Computed values

We ran rev-vdW-DF2//r²SCAN+rVV10 on RuCp2 adsorbed on bare amorphous Al2O3 (intact molecule, surface coverage 0.90 nm^-2) (remark: not checked against measurements; one small patch, and a learned potential made the glass; a bond of the surface opens) and found that its ΔE_ads (negative means binding) is -1.15 eV.

We ran ωB97M-V/SMD//B3LYP-D4 on Si–O bond cleavage by aqueous HF2⁻ in the low-k organosilicate cluster model Si(CH3)F2-OSiH3 (explicit solvation by 3 further H2O, 1 mol dm⁻³ etchant, associative mechanism as an alternative to the lowest route found) (remark: this method missed its lab check; the vibrations don't confirm a saddle) and found that its effective activation Gibbs energy at 25 °C (maximum rise above the lowest preceding minimum, reactants included) is 50.3 kJ mol⁻¹.

When the (Ga_i–As_N) defect complex in gallium mononitride (GaN) (lowest-energy configuration for each charge state) is calculated with DFT-HSE06 (remark: not checked against measurements), the lowest principal value of the defect elastic dipole, q = +1, Fermi energy at the valence-band maximum (expansion positive) is 40.0 eV, the middle principal elastic dipole moment at charge +1, Fermi level at VBM (sign convention: positive expands the crystal) is 42.3 eV and the largest eigenvalue of the defect force-dipole tensor at charge +1, with the Fermi level at the valence band edge (positive when the defect expands the lattice) is 58.8 eV.

We ran RPBE//rev-vdW-DF2 on SiH2Cl2 adsorbed on the Co/Si-terminated (100) surface of CoSi at an acetylacetonate precoverage of 2.6 nm⁻² (1.56 nm² cell, acac: acetylacetonate) (remark: the same calculation in rev-vdW-DF2 missed its lab check on clean surfaces; it may split as it lands) and found that its binding energy to the surface (negative if bound) is 0.16 eV.